Simulation summary

At the RPBE+D3 level, ordered KCl$_{0.75}$Br$_{0.25}$ (R-3m, #166) (+2% biaxial strain in the (0001) plane) shows a computed band gap of 5.05 eV.
At the rVV10 level, ordered W$_{0.25}$Mo$_{0.75}$O$_3$ (Pm, #6) (-2.4% biaxial strain in the (001) plane) (remark: doubtful) shows an energy relative to the unstrained cell of 12.31 meV/atom.
According to DFT (LDA), VNbCSi (R3m, #160) (-0.5% biaxial strain in the (0001) plane) has a density of states within about 0.2 eV of the Fermi level of 0.927 states/eV per atom and a mean Fermi velocity of 3.385 10⁵ m/s.
At the DFT (LDA) level, MgY$_4$ScIr$_2$ (R-3m, #166) shows a density of states within about 0.2 eV of the Fermi level of 0.890 states/eV per atom.
According to DFT-PBEsol, Pd$_3$AgCuIn (P-6m2, #187) (at 2.5 GPa) has a volume of 15.2 Å³/atom.
According to HSE06@PBE, a 2D sheet of PtSSe (remark: doubtful) has an electron affinity of 4.35 eV.
In experiments on NiMn (L1_0, P4/mmm), the band gap is 0 eV (a metal, no gap). According to DFT-PBEsol, NiMn (R-3m) (remark: doubtful) has a computed band gap of 0.00 eV.
At the DFT-PBEsol level, TiGeO$_4$ (Cmmm, #65) shows a density of 5.143 g/cm³, a mean distance to the nearest neighbour of 1.912 Å, a lattice constant a of 6.404 Å, a lattice constant b of 6.429 Å, a lattice constant c of 2.894 Å and a mean distance from the Ti site to its 6 nearest neighbours of 1.948 Å.